Within HSE06, the (010) surface of PbHfS3 [Pnma] (5.7 Å film) is found to have an electron affinity χ of 3.8 eV.
Within HSE06, the (001) surface of Na₂CuInP₂ [P4̄m2] (7.1 Å slab) is found to have an electron affinity χ of 1.7 eV.
Within r2SCAN, a slab model of the (101̄0) surface of potassium hexafluororhodate(IV) (thickness ≈ 10 Å, Cs substituted for the outermost K) is found to have an electron affinity χ of 4.5 eV.
Within PBEsol, the (001) surface of monoclinic lanthanum tantalate (11.4 Å slab) is found to have an electron affinity χ of 1.8 eV.